We ran PBEsol on the (001) surface plane of Au₅Ag₂In₃ (C2/c) (10.3 Å thick) and found that its electron work function is 4.58 eV.

When Br substituting for S in BeCd3S4 (I-42m) (25% Br) is calculated with r2SCAN, the calculated largest gap near EF is 0.572 eV and the calculated E_LUMO − E_HOMO is 0.000 eV.